First-principles data

Pd5Te (space group Cmmm) by DFT (LDA) => near-Fermi-level density of states (DOS, window half-width ≈ 0.2 eV) 0.727 states/eV per atom
TiZrSi, thin film exposing the (001) face, film thickness ~7 Å, plane indexed on the ordered lattice by DFT (r2SCAN) => near-Fermi-level density of states (DOS, window half-width ≈ 0.2 eV) 1.024 states/eV per atom
Ag7Cu3 (space group P4mm), (110) surface, 6.0 Å film by hybrid DFT (HSE06) (remark: doubtful) => near-Fermi-level density of states (DOS, window half-width ≈ 0.2 eV) 0.251 states/eV per atom
ZnRhY, thin film exposing the (10-10) face, film thickness ~12 Å, plane indexed on the ordered lattice by optB88-vdW => near-Fermi-level density of states (DOS, window half-width ≈ 0.2 eV) 0.414 states/eV per atom
Ti7Ni6 (space group R-3m), (10-11) surface, 8.2 Å film by HISS => near-Fermi-level density of states (DOS, window half-width ≈ 0.2 eV) 0.716 states/eV per atom
Pt2IrLa3 (space group C2/m), (100) surface plane, 6.9 Å thick film by GAM (remark: doubtful) => near-Fermi-level density of states (DOS, window half-width ≈ 0.2 eV) 0.805 states/eV per atom
Zr4NbN4 (space group I4/m) by DFT (r2SCAN) => near-Fermi-level density of states (DOS, window half-width ≈ 0.2 eV) 0.316 states/eV per atom
Ga2Ru3V3 (space group R3m), (11-20) surface plane, 10.5 Å thick film by DFT-PBEsol => near-Fermi-level density of states (DOS, window half-width ≈ 0.2 eV) 0.867 states/eV per atom
Ga2Ta3Zr (space group Fmm2), (110) surface plane, 6.7 Å thick film by DFT (r2SCAN) => near-Fermi-level density of states (DOS, window half-width ≈ 0.2 eV) 0.838 states/eV per atom
V3Mo2Rh (space group P4/mmm) by HISS => near-Fermi-level density of states (DOS, window half-width ≈ 0.2 eV) 0.456 states/eV per atom
V2NiSe4 (space group C2/m) by DFT (LDA) => near-Fermi-level density of states (DOS, window half-width ≈ 0.2 eV) 0.819 states/eV per atom
hcp Ag, (10-11) surface plane, 4.4 Å thick film by DFT (r2SCAN) => near-Fermi-level density of states (DOS, window half-width ≈ 0.2 eV) 0.304 states/eV per atom
Bi3Te2Se2 (space group C2/m), (110) surface plane, 12.5 Å thick film by DFT-PBEsol => near-Fermi-level density of states (DOS, window half-width ≈ 0.2 eV) 0.390 states/eV per atom
TcCs2F6 (space group P-3m1), (11-20) surface plane, 12.4 Å thick film by DFT (r2SCAN) (remark: doubtful: the average over energy may be far from the value at the Fermi level itself, and can even change the other way) => near-Fermi-level density of states (DOS, window half-width ≈ 0.2 eV) 1.825 states/eV per atom
BaAsF (space group Cmcm), (001) surface, 8.7 Å film by optPBE-vdW (remark: doubtful) => near-Fermi-level density of states (DOS, window half-width ≈ 0.2 eV) 0.299 states/eV per atom
SnPtRhSc (space group I-4m2), (100) surface plane, 4.2 Å thick film by DFT (r2SCAN) => near-Fermi-level density of states (DOS, window half-width ≈ 0.2 eV) 0.445 states/eV per atom